one adsorbed magnesium atom at a step with a triangular microfacet (B type) on the (111) surface of gold by r2SCAN+rVV10 => distance to the nearest Au atom (at the step's foot) 2.63 Å, Bader charge (at the step's foot) 1.50 e, magnitude of its Hirshfeld spin moment (at the step's foot) 0.00 μB